First-principles data

When Zr$_9$BaC$_6$O$_6$ (C2/m) is calculated with r²SCAN, the E$_{surf}$ for the lowest-energy termination of the most easily formed face is 0.62 J m-2 and the electron work function for the energetically most favorable surface orientation and termination is 1.50 eV.
When RbLa4As2Te3 (R-3m) is calculated with r²SCAN, the E$_{surf}$ for the lowest-energy termination of the most easily formed face is 0.41 J m-2 and the electron work function for the energetically most favorable surface orientation and termination is 0.77 eV.
When BaCo2Ge2 (I4/mmm) is calculated with r²SCAN, the E$_{surf}$ for the lowest-energy termination of the most easily formed face is 0.59 J m-2.
When NH$_4$Mo$_5$S$_{10}$·2NH$_3$ (Pm) is calculated with r2SCAN+rVV10, the E$_{surf}$ for the lowest-energy termination of the most easily formed face is 0.13 J m-2 and the electron work function for the energetically most favorable surface orientation and termination is 1.97 eV.
We ran r²SCAN on Sc$_{34}$SrO$_6$N$_{29}$ (I4/m) and found that its E$_{surf}$ for the lowest-energy termination of the most easily formed face is 1.11 J m-2.
We ran r²SCAN on Nb$_2$Ba$_2$O$_5$N (I4/mmm) and found that its E$_{surf}$ for the lowest-energy termination of the most easily formed face is 0.59 J m-2.
We ran r²SCAN on GaZnBaO (P4/nmm) and found that its E$_{surf}$ for the lowest-energy termination of the most easily formed face is 0.55 J m-2.
We ran r²SCAN on YMgAl (P-62m) and found that its E$_{surf}$ for the lowest-energy termination of the most easily formed face is 1.13 J m-2, its electron work function for the energetically most favorable surface orientation and termination is 3.63 eV and its top-view Al coverage of the most stable facet is 15 %.
We ran r²SCAN on PtSc$_2$ThBaGeN (P4/nmm) and found that its E$_{surf}$ for the lowest-energy termination of the most easily formed face is 0.23 J m-2 and its electron work function for the energetically most favorable surface orientation and termination is 1.70 eV.
We ran r²SCAN on SrCaIr4 (P-3m1) and found that its E$_{surf}$ for the lowest-energy termination of the most easily formed face is 0.88 J m-2 and its electron work function for the energetically most favorable surface orientation and termination is 1.62 eV.
We ran r²SCAN on BaLaMg4Cu18 (P-6m2) and found that its E$_{surf}$ for the lowest-energy termination of the most easily formed face is 0.20 J m-2 and its electron work function for the energetically most favorable surface orientation and termination is 2.19 eV.
We ran r²SCAN on Pt$_6$Y$_2$K (P$\bar{3}$m1) and found that its E$_{surf}$ for the lowest-energy termination of the most easily formed face is 0.30 J m-2 and its electron work function for the energetically most favorable surface orientation and termination is 1.52 eV.